{"formula": "V2Ca2O7", "sg": "P-1", "xc": "r²SCAN", "electron polaron level below the CBM [eV]": 1.80, "electron self-trapping energy [eV]": 0.86, "depth of the small electron polaron state localised on vanadium [eV]": 1.80}
{"formula": "GaVO4", "sg": "I-4", "xc": "r²SCAN", "electron polaron level below the CBM [eV]": 1.55, "electron self-trapping energy [eV]": 0.63, "depth of the small electron polaron state localised on vanadium [eV]": 1.55}
{"formula": "CdC6H6O6N2·5H2O", "sg": "C2/c", "xc": "r²SCAN+rVV10", "electron polaron level below the CBM [eV]": 2.20, "electron self-trapping energy [eV]": 0.98}
{"formula": "TaSbO4", "sg": "Pnna", "xc": "r²SCAN", "electron polaron level below the CBM [eV]": 0.56, "electron self-trapping energy [eV]": 0.18}
{"formula": "brannerite-type V2ZnO6", "xc": "r²SCAN", "electron polaron level below the CBM [eV]": 1.19, "electron self-trapping energy [eV]": 0.42}
{"formula": "TiK2O3", "sg": "Cmcm", "xc": "r²SCAN", "electron polaron level below the CBM [eV]": 1.58, "electron self-trapping energy [eV]": 0.59, "depth of the small electron polaron state localised on titanium [eV]": 1.58}
{"formula": "SrN2O6", "sg": "Pa-3", "xc": "r²SCAN", "electron polaron level below the CBM [eV]": 3.68, "electron self-trapping energy [eV]": 1.58, "small electron polaron binding energy on a metal or metalloid site [eV]": 0.00}
{"formula": "Ca2ZrTiSi2O10", "sg": "P-1", "xc": "r²SCAN", "electron polaron level below the CBM [eV]": 1.90, "electron self-trapping energy [eV]": 0.89, "small electron polaron binding energy on a metal or metalloid site [eV]": 0.89}
{"formula": "Sr2GeO4", "sg": "P21/c", "xc": "r²SCAN", "electron polaron level below the CBM [eV]": 2.63, "electron self-trapping energy [eV]": 0.45}
{"formula": "Sr3GeO5", "sg": "I4cm", "xc": "r²SCAN", "electron polaron level below the CBM [eV]": 2.65, "electron self-trapping energy [eV]": 0.48, "small electron polaron binding energy on a metal or metalloid site [eV]": 0.48}
{"formula": "TaLi5O5", "sg": "C2/m", "xc": "r²SCAN", "electron polaron level below the CBM [eV]": 1.05, "electron self-trapping energy [eV]": 0.42, "depth of the small electron polaron state localised on tantalum [eV]": 1.05}
{"formula": "ferroelectric TaLiO3", "sg": "R3c", "xc": "r²SCAN", "electron polaron level below the CBM [eV]": 0.90, "electron self-trapping energy [eV]": 0.17}